crystal & symmetry & system & method & result \\
\hline
β-InSe & - & - & r2SCAN+rVV10 & calculated band gap E$_g$ of an isolated single layer 2.06 eV \\
FeGa & R-3m & sulfur in an interstitial position & r²SCAN & interstitial sulfur binding energy -2.12 eV; excess volume of the cell with one added S atom over the pristine cell 23.7 Å³; difference in total cell magnetic moment (with minus without one interstitial S atom) 0.16 Bohr magnetons \\
Mo$_{13}$O$_{33}$ & C2 & - & HSE & calculated band gap 0.00 eV \\
Cs$_3$Rb(O$_2$)$_4$ & I-42m & - & r²SCAN & formation energy from the elements -0.90 eV atom⁻¹ \\
Sc9Tl3C2 & P-3m1 & - & r2SCAN+rVV10 & K$_0$ 87 GPa \\
Sr$_3$P$_2$ & I-42d & - & HSE & bandgap calculated with spin–orbit coupling (SOC) 0.60 eV \\
ScGa$_3$N$_4$ & Cm & - & r²SCAN & lowest antisite pair formation energy -0.42 eV \\
LaCuGa$_3$ & I4mm & - & r²SCAN & magnetic moment per atom 0.00 Bohr magnetons per atom \\